compound & space group & method & density of states within about 0.4 eV of the Fermi energy [states/eV per atom] & mixing energy relative to Pt and Au in the Fm-3m structure [meV/atom] \\
\hline
L12 Au$_{3}$Pt & No. 221 & PW91 & 0.444 & 46.78 \\